| Formula | Symmetry | System | Functional | Electron work function [eV] |
|---|---|---|---|---|
| C14 Laves phase Tc2Sc | - | (10-10) face, 13.5 Å thick film | PBEsol | 3.7 |
| PtNb | - | slab cut parallel to the (100) plane, ≈9 Å thick, Nb → Ti substitution at the outermost Nb sites | PBEsol | 4.4 |
| La6CSb2 | - | slab cut parallel to the (111) plane, ~12 Å thick, indexed on the ordered crystal's axes, outermost La replaced by Gd | HSE06 | 3.4 |
| Rh2TbB2C | I4/mmm | (100) face, 3.8 Å thick film | PBEsol | 4.2 |
| PtHfSi2 | Pmn21 | (010) face, 17.1 Å thick film | r²SCAN+rVV10 | 3.9 |
| AlPt2Mn | - | slab cut parallel to the (110) plane, ≈12 Å thick, Al → In substitution at the outermost Al sites | HSE06 | 4.4 |
| Ni6Sc2B | Fm-3m | (111) face, 17.3 Å thick film | PBEsol | 4.5 |
| orthorhombic RuB2 | - | (110) face, 9.7 Å thick film | HSE06 | 5.3 |